HSE06 gives oxygen vacancy in TiN(001)/a-ZrO2/TiN(001) stack (+5.2 O/nm²) (7.3 angstrom from the electrode's outer atomic plane at interface no. 2, inside non-crystalline ZrO2, bonding partners 3 Zr, 8.6×10¹³ per square centimetre) (remark: one site in one model; the defect moves or rebonds away from this site; includes another atom's leaving its site; only metastable here) a defect charge q for the Fermi level at that of the electrode of 2 e, a defect-to-electrode electron transfer (Bader charge analysis) of 0.73 and a smallest Zr-Zr separation across the vacancy of 3.80 Å.
HISS + transition-state theory with r2SCAN prefactors gives amorphous indium zinc oxide (In:Zn = 5:1 in atomic ratio) with interstitial hydrogen (174-atom supercell, sample 2) (remark: a learned potential made the glass; the activation energy is too high, to judge by measurements) a log₁₀ D_q (cm² s⁻¹), q = +1, at 100 °C of -17.0, a log₁₀ D_q (cm² s⁻¹), q = +1, at 200 °C of -13.7, a log₁₀ D_q (cm² s⁻¹), q = +1, at 300 °C of -11.5 and a log₁₀ D_q (cm² s⁻¹), q = +1, at 400 °C of -10.0.
B2GP-PLYP-D3(BJ)//ωB97X-D3(BJ) predicts that the appearance of F⁺ from gaseous HCOF under electron impact (co-products: HCO + 2 e⁻) (remark: not checked against measurements) has a reaction threshold energy from thermochemistry at 0 K of 22.42 eV.
HSE06//r2SCAN+rVV10 gives initially bare AlN(10-10), after replacing 2.2 N per nm² by 3 Cl each (0.93 nm² cell) a vacuum level shift relative to the unmodified surface, referenced to the electrostatic potential deep in the slab of 1.89 eV.
HSE06 predicts that Zn on In's site in bixbyite In2O3 (space group Ia-3) (charge 0, spin 1/2, on the In site with 6 O at a mean 2.19 Å, about C2 symmetry, nucleus: O with 1 Zn at 2.10 Å and 3 In at 2.22 to 2.42 Å, with the most spin, mean of 2 alike) (remark: a lower, rearranged state exists) has a ¹⁷O A-tensor eigenvalue of smallest magnitude of 18.0 MHz, an oxygen-17 hyperfine interaction tensor eigenvalue with the middle absolute value of 18.8 MHz, a ¹⁷O principal hyperfine coupling constant (largest in magnitude) of -192 MHz and a core contribution to the ¹⁷O Fermi contact term of 61.5 MHz.
r2SCAN+rVV10 predicts that the etch step Br2(g) → Br (on 1 Hf) + Br (on 2 Hf and 1 O) (Br2 breaking its Br-Br bond) on bare a-HfO2 (1.19 nm^2 surface supercell) (remark: one patch of a glass that a learned potential made) has a Br-Br interatomic distance at the saddle point, a bond the reaction breaks of 3.21 Å and a lower bound on the imaginary frequency of the transition state of 66 cm-1.
ωB97X-D3(BJ) predicts that gaseous SnMe3(dmae) (name: (2-dimethylaminoethoxo)trimethyltin) has a zero-point vibrational energy (ZPVE) of 6.929 eV.
dielectric-dependent range-separated hybrid r2SCAN gives an extra Ti atom on the surface of free-standing puckered monolayer GeS a charge state with the lowest formation energy at midgap E_F of 0.00 e, an upper end of the range of stable charges of 2 e and a minimum stable defect charge q_min of -1 e.
ωB97X-D3(BJ) gives gaseous Al(OH) (name: hydroxoaluminium) a mode 1 harmonic frequency (4 modes sorted low to high) of 84 cm-1, a mode 2 harmonic frequency (4 modes sorted low to high) of 89 cm-1, a mode 3 harmonic frequency (4 modes sorted low to high) of 849 cm-1 and a mode 4 harmonic frequency (4 modes sorted low to high) of 4042 cm-1.
PBE0-D3(BJ)//ωB97X-D3(BJ) predicts that the gas-phase electron-impact dissociative ionization e + CrOF → CrO⁺ + F + 2e (remark: not checked against measurements) has a reaction threshold energy from thermochemistry at 0 K of 13.66 eV.
HSE06-D3(BJ)//r2SCAN+rVV10 predicts that the reaction BH3(g) → BH2* + H* (dissociative adsorption) at the two atoms of one dimer (bare Si and bare Si) on clean Si(001)-2×1, with one C atom just under the site (2.36 nm² cell) (remark: r2SCAN+rVV10 missed its lab check on barriers) has an E_a from the adsorbed state of 0.18 eV, a transition-state energy relative to the separated reactants of -2.23 eV and an activation energy of the reverse reaction of 0.07 eV.
scalar-relativistic r2SCAN gives an isolated neutral Be–Y atom pair (lowest-lying electronic state obtained) an energy of the next electron configuration found above the lowest at 1.1 Å separation of 0.36 eV, an energy of the next electron configuration found above the lowest at 1.2 Å separation of 0.33 eV, an energy of the next electron configuration found above the lowest at 1.3 Å separation of 0.35 eV, an energy of the next electron configuration found above the lowest at 1.4 Å separation of 0.45 eV, an energy of the next electron configuration found above the lowest at 1.5 Å separation of 0.62 eV and an energy of the next electron configuration found above the lowest at 1.6 Å separation of 0.35 eV.